{"compound": "AlGa3P2As2", "space_group": "P-1", "method": "hybrid DFT (HSE06)", "formation energy [eV/atom]": -0.34}
{"compound": "SrZnGa2", "space_group": "Cmcm", "method": "optPBE-vdW", "remark": "doubtful: it includes the strain energy of another functional's geometry", "formation energy [eV/atom]": -0.36}
{"compound": "Cd2Hg2ZnSe4S", "space_group": "Cm, no. 8", "method": "TM", "remark": "doubtful: it includes the strain energy of another functional's geometry", "formation energy [eV/atom]": -0.38}
{"compound": "Y5SbBi4", "space_group": "Immm", "method": "DFT-LDA", "remark": "doubtful: it includes the strain energy of another functional's geometry", "formation energy [eV/atom]": -1.07}
{"compound": "Cs5CuBi2", "space_group": "R-3m", "method": "rev-vdW-DF2", "remark": "doubtful: it includes the strain energy of another functional's geometry", "formation energy [eV/atom]": -0.35}
{"compound": "SrPd2Al", "space_group": "Pmmn", "method": "hybrid DFT (HSE06)", "remark": "doubtful: it includes the strain energy of another functional's geometry", "formation energy [eV/atom]": -0.90}
{"compound": "Li2CaI4", "space_group": "C2/m, no. 12", "method": "DFT-LDA", "remark": "doubtful: it includes the strain energy of another functional's geometry", "formation energy [eV/atom]": -1.66}
{"compound": "Ti2NbAl3", "space_group": "P-3m1, no. 164", "method": "PET-OMAD-S (machine-learned potential)", "formation energy [eV/atom]": -0.27}
{"compound": "Mn2AlGaGe2", "space_group": "Imma, no. 74", "method": "SOGGA", "formation energy [eV/atom]": -0.23}
{"compound": "CoPd3Ni4", "space_group": "I4/mmm, no. 139", "method": "SevenNet-l3i5 (machine-learned potential)", "formation energy [eV/atom]": 0.04}
{"compound": "NiCu2Sn4", "space_group": "C2/m, no. 12", "method": "r²SCAN+rVV10", "formation energy [eV/atom]": -0.05}
{"compound": "BaCu3In", "space_group": "I4mm", "method": "DFT (PBEsol)", "formation energy [eV/atom]": -0.01}
{"compound": "Ti4SiN3", "space_group": "P6_3/mmc, no. 194", "method": "DFT-LDA", "remark": "doubtful: it includes the strain energy of another functional's geometry", "formation energy [eV/atom]": -2.01}
{"compound": "Fe4Pt5", "space_group": "I4/mmm, no. 139", "method": "r²SCAN+rVV10", "remark": "doubtful: it includes the strain energy of another functional's geometry", "formation energy [eV/atom]": -0.24}
{"compound": "PtCu3Zn", "space_group": "C2/m", "method": "PET-MAD-S 1.6 (machine-learned potential)", "formation energy [eV/atom]": -0.21}
{"compound": "NbSn2PtSe8", "space_group": "P2/m, no. 10", "method": "r²SCAN+D3(BJ)", "formation energy [eV/atom]": -0.50}